First-principles data

We ran hybrid DFT (HSE06) on Rb₂TcBr₅Cl in I4mm, #107 and found that its calculated Eg^dir is 2.66 eV.
We ran r²SCAN+rVV10 on Tl₃Ho₂ScS₆ in C2/m, #12 (remark: 4f levels left out) and found that its calculated Eg^dir is 1.95 eV, its bandgap calculated with spin–orbit coupling (SOC) is 1.32 eV and its calculated lowest direct energy gap with spin–orbit effects is 1.76 eV.
We ran hybrid DFT (HSE06) on Na₂SrBe₂F₈ in R3̄m, #166 and found that its calculated Eg^dir is 9.47 eV and its bandgap calculated with spin–orbit coupling (SOC) is 9.47 eV.
We ran hybrid DFT (HSE06) on Ca₂YTaO₆ in I4/m, #87 and found that its calculated Eg^dir is 5.49 eV, its bandgap calculated with spin–orbit coupling (SOC) is 5.35 eV and its calculated lowest direct energy gap with spin–orbit effects is 5.37 eV.